{"compound": "bare amorphous HfO2", "system": "bis(ethylcyclopentadienyl)ruthenium adsorbed, 1.19 nm² cell", "method": "transition-state theory on optB88-vdW//r2SCAN+rVV10", "remark": "not checked against measurements; crowded by its periodic images; one patch of a glass that a learned potential made", "Arrhenius activation energy of molecular desorption (250 °C) [eV]": 1.39, "log10 of the rate constant of molecular desorption in s⁻¹ (150 °C)": 0.9, "log10 of the rate constant of molecular desorption in s⁻¹ (250 °C)": 4.1, "log10 of the rate constant of molecular desorption in s⁻¹ (350 °C)": 6.3, "log10 of the rate constant of molecular desorption in s⁻¹ (450 °C)": 7.8}
{"compound": "clean W(110)", "system": "HfCl4 adsorbed on a full inhibitor layer of 1,2-ethanedithiol (bound by ethanedithiol → C2H5S2* + ½ H2; 3.4 per nm²), less one molecule per cell,, lateral cell area: 1.48 nm²", "method": "transition-state theory on optB88-vdW//r2SCAN+rVV10", "remark": "not checked against measurements; with estimated vibrations", "Arrhenius activation energy of molecular desorption (250 °C) [eV]": 2.24, "log10 of the rate constant of molecular desorption in s⁻¹ (150 °C)": -8.4, "log10 of the rate constant of molecular desorption in s⁻¹ (250 °C)": -3.3, "log10 of the rate constant of molecular desorption in s⁻¹ (350 °C)": 0.2}
{"compound": "clean Mo(110)", "system": "MoCl5 adsorbed on a full inhibitor layer of iodoethane (bound by EtI → C2H5* + I*; 2.6 per nm²), lateral cell area: 1.54 nm²", "method": "transition-state theory on rev-vdW-DF2//r2SCAN+rVV10", "remark": "not checked against measurements; the inhibitors move aside, over an unknown barrier; with estimated vibrations", "Arrhenius activation energy of molecular desorption (400 °C) [eV]": 3.70, "log10 of the rate constant of molecular desorption in s⁻¹ (250 °C)": -17.6, "log10 of the rate constant of molecular desorption in s⁻¹ (400 °C)": -9.6, "log10 of the rate constant of molecular desorption in s⁻¹ (550 °C)": -4.6}
{"compound": "clean Ru(0001)", "system": "HfCl4 adsorbed on a full inhibitor layer of imidazole (bound by imidazole → C3H3N2* + ½ H2; 4.4 per nm²), less one molecule per cell,, lateral cell area: 1.57 nm²", "method": "transition-state theory on optB88-vdW//r2SCAN+rVV10", "remark": "not checked against measurements; with estimated vibrations", "Arrhenius activation energy of molecular desorption (250 °C) [eV]": 2.45, "log10 of the rate constant of molecular desorption in s⁻¹ (150 °C)": -11.6, "log10 of the rate constant of molecular desorption in s⁻¹ (250 °C)": -6.0, "log10 of the rate constant of molecular desorption in s⁻¹ (350 °C)": -2.2}
{"compound": "TiN(111), with a full layer of O in the places of the next N, and H on one O in three, carrying the product of Ru(chd)(CO)3 → Ru(chd)(CO)2* + CO", "system": "H2 adsorbed, lateral cell area: 0.93 nm²", "method": "transition-state theory on r2SCAN+rVV10", "remark": "not checked against measurements", "Arrhenius activation energy of molecular desorption (250 °C) [eV]": 0.02, "log10 of the prefactor of molecular desorption in s⁻¹ (250 °C)": 12.9, "log10 of the rate constant of molecular desorption in s⁻¹ (150 °C)": 12.7, "log10 of the rate constant of molecular desorption in s⁻¹ (250 °C)": 12.8, "log10 of the rate constant of molecular desorption in s⁻¹ (350 °C)": 12.8, "log10 of the rate constant of molecular desorption in s⁻¹ (450 °C)": 12.8}
{"compound": "amorphous SiO2 film surface with an areal OH density of 4.1/nm²", "system": "bis(hexafluoroacetylacetonato)copper adsorbed on a full inhibitor layer of (dimethylamino)trimethylsilane (bound by SiMe3(NMe2) + H* → SiC3H9* + C2H7N; 2.8 per nm²), lateral cell area: 1.45 nm²", "method": "transition-state theory on optB88-vdW//r2SCAN+rVV10", "remark": "not checked against measurements; crowded by its periodic images; one patch of a glass that a learned potential made; the slab has a lower form; with estimated vibrations", "Arrhenius activation energy of molecular desorption (250 °C) [eV]": 1.04, "log10 of the rate constant of molecular desorption in s⁻¹ (150 °C)": 6.1, "log10 of the rate constant of molecular desorption in s⁻¹ (250 °C)": 8.5, "log10 of the rate constant of molecular desorption in s⁻¹ (350 °C)": 10.1}